At the MACE-MPA-0 (machine-learned potential) level, a (100) slab of Ni1 Sb2 Tb1 [P4/nmm] (8.6 Å film) shows an E<sub>surf</sub> of 0.7 J/m^2.

At the HSE03 level, a (11-20) slab of Ag1 Al2 Pt1 Ti2 [P-6m2] (8.8 Å film) (remark: doubtful: it includes the strain energy of another functional's geometry) shows an E<sub>surf</sub> of 1.7 J/m^2.

At the DFT (PBEsol) level, a (110) slab of Ir1 Mg2 Nb1 [F-43m] (9.0 Å film) shows an E<sub>surf</sub> of 1.8 J/m^2.

At the r2SCAN+rVV10 level, the (100) surface of CuHg2BS4 [I-4] (13.6 Å film) shows an E<sub>surf</sub> of 0.8 J/m^2.

According to PET-OMat-S (machine-learned potential), a (101) slab of Al1 Au4 Y5 [P4/mmm] (10.5 Å film) has an E<sub>surf</sub> of 1.1 J/m^2.

At the SCC-DFTB (tight binding) level, a (10-11) slab of hcp silver (6.6 Å film) shows an E<sub>surf</sub> of 1.2 J/m^2. Experimentally, Ag (Fm-3m) has a mean surface energy of 1.14 J/m².

At the r2SCAN meta-GGA level, a (001) slab of O6 Ta2 Ti1 [P4<sub>2</sub>/mnm] (4.4 Å film) shows an E<sub>surf</sub> of 2.2 J/m^2.

According to PET-MAD-S 1.6 (machine-learned potential), a (110) slab of NaCl-type lithium iodide (8.4 Å film) has an E<sub>surf</sub> of 0.2 J/m^2.

According to DFT-LDA, a (110) slab of Cd1 S3 Zn2 [Cmc2<sub>1</sub>] (11.7 Å film) (remark: doubtful: it includes the strain energy of another functional's geometry) has an E<sub>surf</sub> of 0.6 J/m^2.

According to PET-OMAD-S (machine-learned potential), a (110) slab of Cu1 In1 Rh1 Zr1 [F-43m] (6.8 Å film) has an E<sub>surf</sub> of 1.5 J/m^2.

At the r2SCAN+SOC level, a (110) slab of Cu1 Pd3 Pt2 [P4/mmm] (5.8 Å film) (remark: doubtful: it includes the strain energy of another functional's geometry) shows an E<sub>surf</sub> of 1.9 J/m^2.

At the DFT-LDA level, a (100) slab of Ag1 As1 O4 Zn1 [I-4] (12.4 Å film) (remark: doubtful: it includes the strain energy of another functional's geometry) shows an E<sub>surf</sub> of 0.7 J/m^2.

At the EAM (force field) level, a (100) slab of Co3 Ni4 Pt2 [C2/m] (11.4 Å film) shows an E<sub>surf</sub> of 2.6 J/m^2.

At the EAM (force field) level, a (110) slab of Co3 Fe3 Ni2 Pt2 [P4mm] (5.9 Å film) shows an E<sub>surf</sub> of 2.1 J/m^2.

According to r2SCAN meta-GGA, the (110) surface of BNbO4 [F-43m] (5.4 Å film) has an E<sub>surf</sub> of 2.1 J/m^2.

At the r2SCAN meta-GGA level, the (11-20) surface of Ir2RhCo3 [P3m1] (5.3 Å film) (remark: doubtful) shows an E<sub>surf</sub> of 2.6 J/m^2.